[transition-state theory on rev-vdW-DF2//r²SCAN+rVV10 (no better than guessing on published processes)] clean W(110) vs. amorphous SiO2 with 4.1 OH/nm², initial uptake of isopropoxodimethylaluminium with no inhibitor, precursor at 10 Pa (remark: this method missed its lab check on sticking probabilities; first steps on ideal surfaces, not a film's selectivity; one patch of a glass that a learned potential made; the reference surface relaxed to a lower form; the slab has a lower form; this approach missed its lab check on selectivity; uptake on SiO2 may be too high; uptake on W(110) may be too high): log10 of the uptake selectivity for W(110) over SiO2 (ratio of rates) at 150 °C = 0.0, log10 of the uptake selectivity for W(110) over SiO2 (ratio of rates) at 250 °C = 0.0, log10 of the uptake selectivity for W(110) over SiO2 (ratio of rates) at 350 °C = 0.0